DFT results

GGA-PBEsol gives CaCl₆CsMn in C2 (remark: doubtful) a mh* (harmonic average over directions) of 8.770 m_e. r²SCAN gives GeHg₂P₄Sn in I-4 (remark: doubtful: the gap is so narrow that the bands may be inverted) a mh* (harmonic average over directions) of 0.051 m_e. rVV10 gives a sheet of InRhF6 in C2/m (1 layer) a mh* (harmonic average over directions) of 5.099 m_e. DFT-LDA predicts that AsNPt in P2₁3 has a mh* (harmonic average over directions) of 0.405 m_e. GGA-PBEsol gives HfMoO₄ in I4₁/amd (remark: doubtful) a mh* (harmonic average over directions) of 1.943 m_e. r²SCAN predicts that Cd₂SeTe in P3m1 has a mh* (harmonic average over directions) of 0.235 m_e. AM05 gives BaCa₂N₄SrZn₂ in Amm2 a mh* (harmonic average over directions) of 0.691 m_e and a mixing enthalpy with respect to I4mm SrCaZnN₂ and I4mm BaCaZnN₂ of 11.13 meV/atom. r²SCAN gives NaLiCO3 in P63/mmc (remark: doubtful) a mh* (harmonic average over directions) of 1.877 m_e. MS0 gives Cu4ZrS4 in I-42m (remark: doubtful) a mh* (harmonic average over directions) of 1.891 m_e. rVV10 predicts that a freestanding sheet of BiSBr (bismuth sulfobromide) in P2₁/m (1 layer thick) has a mh* (harmonic average over directions) of 1.056 m_e. vdW-DF-C09 gives AgBaS₂ScSe in Cmcm a mh* (harmonic average over directions) of 0.524 m_e. r²SCAN gives Cd₄Mg₂Se₅Te in P1 a mh* (harmonic average over directions) of 0.389 m_e and a mixing enthalpy with respect to Cc MgCd₂Te₃ and Cc MgCd₂Se₃ of 12.03 meV/atom. MS1 predicts that CsLuTe₂ in P6₃/mmc has a mh* (harmonic average over directions) of 0.413 m_e. r²SCAN gives AlGa₂In₂N₅ in C2 a mh* (harmonic average over directions) of 0.376 m_e. MS1 predicts that Ag₃AuS₂ in Ibam (remark: doubtful) has a mh* (harmonic average over directions) of 0.643 m_e. SCAN+rVV10 predicts that Ag₂CaS₄Si in I222 has a mh* (harmonic average over directions) of 0.393 m_e and a median optical transition energy of 5.954 eV.